Calculated properties

## monoclinic Bi2AlScO6 [Cm, no. 8]
rev-vdW-DF2 results
remark: doubtful: it includes the strain energy of another functional's geometry
mixing enthalpy with respect to C2/m ScBiO3 and C2/m AlBiO3: 19.82 meV/atom